Simulation summary

At the a learned potential level, amorphous (Al2O3)0.37(SiO2)0.315(SrO)0.315 shows a density of 3.122 g/cm³, a number density of 72.097 atoms/nm³ and a mean coordination of the cations of 4.780.
According to r2SCAN+rVV10, amorphous Al80Na20 oxide (remark: a learned potential made the glass) has a density of 2.906 g/cm³, a Young's modulus of 123.008 GPa, a mean coordination of the cations of 4.650, a mean bond length of 1.955 Å and a formation energy of -3.063 eV/atom.
According to DFT (r2SCAN), amorphous Ni70Pd30 (at.%) (remark: a learned potential made the glass; some cells are partly ordered; this method failed its lab check) has a total thermal conductivity (600 K) of 24.0 W/(m K).
At the r2SCAN+rVV10 level, amorphous (SiO2)0.92(SrO)0.08 (remark: a learned potential made the glass) shows an electronic dielectric constant of 2.22 and a static dielectric constant of 4.55.
At the r2SCAN+rVV10 level, amorphous (B2O3)0.209(SiO2)0.392(CaO)0.342(Al2O3)0.057 (remark: a learned potential made the glass) shows a longitudinal speed of sound of 5.63 km/s and a transverse speed of sound of 3.16 km/s.
At the r2SCAN+rVV10 level, amorphous Ge14Te38Se48 (remark: a learned potential made the glass) shows a density of 4.88 g/cm³.
According to r2SCAN+rVV10, amorphous Si0.62Al0.38O1.431N0.253 (remark: a learned potential made the glass; the cells have voids) has an electronic dielectric constant of 2.68 and a static dielectric constant of 6.17.
According to r2SCAN+rVV10, amorphous (Al2O3)0.439(MgO)0.245(GeO2)0.201(SiO2)0.115 (remark: a learned potential made the glass) has a mean Born charge (Al) of 2.75 e, a mean Born charge (Ge) of 3.23 e, a mean Born charge (Mg) of 2.07 e, a mean Born charge (O) of -1.80 e and a mean Born charge (Si) of 3.22 e.
According to r2SCAN+rVV10, amorphous La59Si30Al11 oxide (remark: a learned potential made the glass; this method failed its lab check; its conductivities tend to be low) has a Allen-Feldman thermal conductivity at 300 K of 0.642 W/(m K) and a thermal diffusivity at 300 K of 0.314 mm²/s.
At the hybrid DFT (HSE06) level, In incorporated on the Si site (InSi) in amorphous Hf16.67Si16.67O66.67 (at.%) (⟨…⟩ over sites) (remark: this method missed its lab check; a learned potential made the glass; often inside a band) shows a vertical level above valence band (charge -2 to -3) of 5.83 eV and a vertical level below conduction band (charge -2 to -3) of 0.12 eV.
At the r2SCAN+rVV10 level, amorphous B46N46H8 (density 2.975 g/cm³) (remark: a learned potential made the glass; the glass is under strong stress) shows a harmonic heat capacity (500 K) of 1.35 J/(g K) and a harmonic heat capacity (600 K) of 1.53 J/(g K).
At the hybrid DFT (HSE06) level, La on Sn's site in amorphous ZnSnO3 (remark: this method missed its lab check; a learned potential made the glass; often inside a band) shows a standard deviation over sites of the vertical level above valence band (charge 0 to -1) of 0.36 eV.
According to r2SCAN+rVV10, amorphous Ge32Te40Se28 (remark: a learned potential made the glass) has a mean Born charge (Ge) of 2.32 e, a mean Born charge (Se) of -1.54 e and a mean Born charge (Te) of -0.77 e.
According to r2SCAN+rVV10, amorphous Ge31Te50Se19 (remark: a learned potential made the glass; this method failed its lab check; its conductivities tend to be low) has a Allen-Feldman thermal conductivity at 300 K of 0.130 W/(m K) and a thermal diffusivity at 300 K of 0.108 mm²/s.
At the r2SCAN with HSE06's shift level, amorphous (B2O3)0.496(SiO2)0.374(Y2O3)0.13 (remark: a learned potential made the glass) shows a calculated Tauc gap of 6.955 eV and a refractive index at 633 nm of 1.600.
At the r2SCAN+rVV10 level, amorphous (SiO2)0.542(BaO)0.328(Nb2O5)0.13 (remark: a learned potential made the glass) shows a density of 3.92 g/cm³.